formula	case	method	remark	stable charge with the Fermi level at the VBM of Ge [e]	stable charge with the Fermi level at the CBM of Ge [e]
a Ge vacancy near the interface of HfO2 on Ge(001)	7.5 Å into the Ge from interface 1, the upper (001) face of Ge against HfO2, at a site bonded to 4 Ge	TASK	one site in one model; shallow levels aren't counted; a nearby site is lower; a lower state of another sort isn't counted	0.00	-3
ordinary Ge-Ge bond with one extra H, near the interface of GeO2 with Ge(001)	1.1 Å deep in Ge, measured from interface 1	HSE	one site in one model; shallow levels aren't counted; the passivant doesn't stay bonded at the defect; the defect moves or rebonds away from this site; includes a wider rearrangement of the stack	1	-1